Computed values

With DFT (r2SCAN), we obtain for tetragonal As1 Ca2 H1 (P4/nmm, no. 129) (in the Ca2SbH lattice) a shear modulus (Hill average) of 14.18 GPa, a Young's modulus (Hill average) of 36.39 GPa, an elastic constant C11 of 38.77 GPa, an elastic constant C12 of 35.04 GPa and an elastic constant C13 of 8.35 GPa.